First-principles data

Task: estimate the PET-OMat-S (machine-learned potential) result for CrFe2Ru [P4mm] (remark: not the ground state).
Answer: energy of formation 0.09 eV per atom

Task: estimate the DFT-PBEsol result for Au2SiSe2S [Cmc2_1].
Answer: energy of formation -0.20 eV per atom

Q: What does LAK give for TiTaMo4 [F-43m] (remark: doubtful: it includes the strain energy of another functional's geometry)?
A: The energy of formation is 0.01 eV per atom.

Q: What does MS2 give for Hf6Ga2C [P4/mmm] (remark: doubtful: it includes the strain energy of another functional's geometry)?
A: The energy of formation is -0.39 eV per atom.

Q: What does DFT (LDA) give for ordered HgBeSe0.5Te1.5 [P3m1] (remark: doubtful: it includes the strain energy of another functional's geometry)?
A: The energy of formation is -0.19 eV per atom.

Task: estimate the r2SCAN+rVV10 result for Ba2AuO2F [R-3m] (remark: doubtful: it relaxed to a cell whose proportions differ from the given one's by over 8%).
Answer: energy of formation -2.54 eV per atom

Task: estimate the DFT-PBEsol result for HfAu4 [I4/m].
Answer: energy of formation -0.45 eV per atom

Task: estimate the SOGGA result for CoAu4Cu5 [P3m1].
Answer: energy of formation 0.13 eV per atom

Task: estimate the WC result for BaYCuTe3 [Cmcm].
Answer: energy of formation -1.25 eV per atom

Q: What does DFT-PBEsol give for ScCuOS [R-3m]?
A: The energy of formation is -2.00 eV per atom.

Task: estimate the mBEEF result for Fr2CuCl5 [P4/mmm].
Answer: energy of formation -1.38 eV per atom

Q: What does r2SCAN+rVV10 give for Zn2STe [I-42d]?
A: The energy of formation is -0.74 eV per atom.